Q: What does HSE06 give for the Al(Si)-Oᵢ complex in diamond cubic Si (charge 0, spin 1/2, about Cs symmetry, nucleus: Si with 4 Si at 2.36 to 2.37 Å, 3.66 Å from the atom with the most spin, mean of 2 alike) (remark: this charge is never the stable one; probably depends on the cell's size; sensitive to the k-mesh; the isotropic part lacks core polarization)?
A: The ²⁹Si A-tensor principal component of least magnitude is -3.71 MHz, the ²⁹Si principal hyperfine coupling constant (intermediate in magnitude) is -4.09 MHz and the ²⁹Si HF tensor principal value A_ii (largest in magnitude) is -15.3 MHz.